DFT results

ZrGe (Pnma) by r2SCAN => K_0 132 GPa
LiCrTiO₄ (lithium chromium titanium oxide) (Imma, No. 74) by r2SCAN => K_0 140 GPa
Hg₃TeS₂ (Cc, No. 9) by r²SCAN+rVV10 => K_0 54 GPa
Ti₅HfC₄ (C2/m, No. 12) by r2SCAN => K_0 180 GPa
GaCoY (Pnma, No. 62) by r2SCAN => K_0 80 GPa
Sn₃BaS₄ (Pm, No. 6) by r²SCAN+rVV10 => K_0 39 GPa
Ce₃P₂Te (P3̄m1, No. 164) by r2SCAN => K_0 64 GPa
Zn₂Pr₂I (P6₃/mmc, No. 194) by r²SCAN+rVV10 => K_0 44 GPa
Sn₂CuZr (P4/nmm, No. 129) by r2SCAN => K_0 101 GPa
HgLiAsO₄ (Pnma, No. 62) by r2SCAN => K_0 71 GPa
Ni₂CoTi (P4/mmm, No. 123) by r2SCAN => K_0 207 GPa
Al₂FeVHf₂ (Amm2, No. 38) by r2SCAN => K_0 128 GPa
In₅Co₂Zr₄ (P2/m, No. 10) by r2SCAN => K_0 100 GPa
InPt₂Se₃ (P3̄m1, No. 164) by r2SCAN => K_0 52 GPa
NiZnGeO₄ (Imma, No. 74) by r²SCAN+U => K_0 201 GPa
Mo₃Nd₂O₁₂ (C2/c, No. 15) by r2SCAN => K_0 65 GPa
Ga₃₅FeN₃₆ (P3m1, No. 156) by r2SCAN => K_0 196 GPa
Zn8TeSe7 (F-43m) by r2SCAN => K_0 63 GPa
Ba₅Sb₄ (Cmce, No. 64) by r²SCAN+rVV10 => K_0 31 GPa
MoHgN₂ (P6₃/mmc, No. 194) by r²SCAN+rVV10 => K_0 213 GPa
CoSiO₃ (cobalt(II) metasilicate) (Pbca, No. 61) by r2SCAN => K_0 106 GPa
NiSbTe (P2₁3, No. 198) by r2SCAN => K_0 87 GPa
BeFeNb (Imma, No. 74) by PBEsol => K_0 198 GPa
Ni₂LiS₂ (P3̄m1, No. 164) by r2SCAN => K_0 67 GPa
YCu2 (Imma) by r2SCAN => K_0 87 GPa
Nb₈Co₇CuLa₈Ca₈O₄₈ (P1, No. 1) by r²SCAN+U => K_0 156 GPa
Pd₁₅MnSe₃₂ (P1̄, No. 2) by r2SCAN => K_0 51 GPa
RuYB₂ (Pnma, No. 62) by r2SCAN => K_0 191 GPa
Ca₂Nb₂O₇ (calcium pyroniobate) (P2₁/c, No. 14) by r2SCAN => K_0 72 GPa
Sn₃Ca₉O₂ (P4/mmm, No. 123) by r²SCAN+rVV10 => K_0 50 GPa
TcScGe₂ (Immm, No. 71) by r2SCAN => K_0 149 GPa
ZnCN₂ (zinc carbodiimide) (R3̄m, No. 166) by r2SCAN => K_0 124 GPa